crystal & symmetry & method & result \\
\hline
LaCo₂Ga₂ & I4/mmm & r2SCAN & shear modulus 43.1 GPa; Young's modulus 110 GPa; Poisson ratio 0.28; density 7.39 g/cm³; hydrostatic bulk modulus 81.6 GPa; universal anisotropy index 0.24 \\
Tl₄CdV₅O₁₅Cl & P4 & r2SCAN & nearest neighbours (V–O) 1.58 Å; nearest neighbours (Cd–O) 2.24 Å; nearest neighbours (Cd–Cl) 2.59 Å; nearest neighbours (Tl–O) 2.72 Å \\